Calculated properties

## LaScS2 (P4/mmm)
MACE-MPA-0 (machine-learned potential) results
volume: 22.3 Å³ per atom

## SnS (tin monosulfide) (P63mc)
r2SCAN+rVV10 results
min. optical phonon freq. at Γ (imag. as negative): 22.45 cm⁻¹